First-principles data

orthorhombic cadmium zirconate (space group #62) | DFT (r2SCAN) | electronic permittivity: 4.88
tetragonal KLi2BN2 (space group #139) | DFT (r2SCAN) | electronic permittivity: 3.32 | lowest optical vibration: 99 cm⁻¹ | highest vibration at Γ, with the longitudinal shift: 1794 cm⁻¹ | polar coupling factor 1/ε∞ − 1/ε0: 0.211
tetragonal MgGa2Te4 (space group #82) | DFT (r2SCAN) | electronic permittivity: 7.57 | lowest optical vibration at Γ: 59 cm⁻¹ | highest vibration at Γ, with the longitudinal shift: 265 cm⁻¹
orthorhombic BaBiO2Cl (space group #63) | DFT (r2SCAN) | electronic permittivity: 3.87 | lowest optical vibration at Γ: 78 cm⁻¹ | highest vibration at Γ, with the longitudinal shift: 583 cm⁻¹ | mean frequency of the polar vibrations: 129 cm⁻¹
rhombohedral Na4CdAs2 (space group #166) | DFT (r2SCAN) | electronic permittivity: 5.85
orthorhombic Sr3TiNb2O10 (space group #63) | DFT (PBEsol) | electronic permittivity: 5.43 | lowest optical vibration at Γ: -61 cm⁻¹ | highest vibration at Γ, with the longitudinal shift: 834 cm⁻¹
tetragonal Ca2ZnN2 (space group #139) | DFT (r2SCAN) | electronic permittivity: 5.73 | lowest optical vibration at Γ: 163 cm⁻¹ | highest vibration at Γ, with the longitudinal shift: 794 cm⁻¹ | mean frequency of the polar vibrations: 255 cm⁻¹
monoclinic PbGeBr2Cl2 (space group #6) | DFT (r2SCAN) | electronic permittivity: 4.17
orthorhombic digold trioxide (space group #43) | DFT (r2SCAN) | electronic permittivity: 7.95 | lowest optical vibration at Γ: 91 cm⁻¹ | highest vibration at Γ, with the longitudinal shift: 657 cm⁻¹ | mean frequency of the polar vibrations: 416 cm⁻¹
orthorhombic Ge3SeS2 (space group #36) | DFT (r2SCAN) | electronic permittivity: 9.10 | lowest optical vibration at Γ: 55 cm⁻¹ | highest vibration at Γ, with the longitudinal shift: 330 cm⁻¹
tetragonal NaAlSe2 (space group #122) | DFT (r2SCAN) | electronic permittivity: 4.37
2H-barium nickel trioxide (space group #194) | DFT (r2SCAN) | electronic permittivity: 5.56 | lowest optical vibration at Γ: 32 cm⁻¹ | highest vibration at Γ, with the longitudinal shift: 660 cm⁻¹
tetragonal ZnGeTe5 (space group #82) | DFT (r2SCAN) | electronic permittivity: 14.57
Sr4As2O (space group I4/mmm) | DFT (PBEsol) | electronic permittivity: 8.07 | lowest optical vibration at Γ: 23 cm⁻¹ | highest vibration at Γ, with the longitudinal shift: 387 cm⁻¹ | mean frequency of the polar vibrations: 26 cm⁻¹
monoclinic bismuth orthotantalate (space group #15) | hybrid DFT (HSE06) | electronic permittivity: 5.09 | lowest optical vibration at Γ: -42 cm⁻¹ | highest vibration at Γ, with the longitudinal shift: 914 cm⁻¹
tetragonal CaZrN2 (space group #141) | DFT (r2SCAN) | electronic permittivity: 9.75 | lowest optical vibration: -213 cm⁻¹ | highest vibration at Γ, with the longitudinal shift: 639 cm⁻¹ | largest principal refractive index: 3.24 | largest principal Born charge of Zr: 6.13 e
tetragonal TlPaO4 (space group #125) | DFT (PBEsol) | electronic permittivity: 6.89 | lowest optical vibration at Γ: 49 cm⁻¹ | highest vibration at Γ, with the longitudinal shift: 613 cm⁻¹
orthorhombic cesium strontium iodide (space group #63) | DFT (r2SCAN) | electronic permittivity: 3.23
NaCuThTeS2 (space group Cmcm) | DFT (r2SCAN) | electronic permittivity: 5.83 | lowest optical vibration at Γ: 35 cm⁻¹ | highest vibration at Γ, with the longitudinal shift: 293 cm⁻¹
hexagonal HgZn2S3 (space group #169) | DFT (r2SCAN) | electronic permittivity: 6.26
monoclinic Hg2SCN (space group #12) | DFT (r2SCAN) | electronic permittivity: 8.94
orthorhombic Na2CuP (space group #63) | DFT (r2SCAN) | electronic permittivity: 8.79 | lowest optical vibration at Γ: 108 cm⁻¹ | highest vibration at Γ, with the longitudinal shift: 396 cm⁻¹ | mean frequency of the polar vibrations: 147 cm⁻¹
orthorhombic RbNaTa2O6 (space group #38) | DFT (r2SCAN) | electronic permittivity: 4.74 | lowest optical vibration: 60 cm⁻¹ | highest vibration at Γ, with the longitudinal shift: 906 cm⁻¹ | frequency of Na in step with its own copies: 129 cm⁻¹
tetragonal K4Ba2Sb2O (space group #139) | DFT (r2SCAN) | electronic permittivity: 6.28 | lowest optical vibration at Γ: 45 cm⁻¹ | highest vibration at Γ, with the longitudinal shift: 322 cm⁻¹ | mean frequency of the polar vibrations: 50 cm⁻¹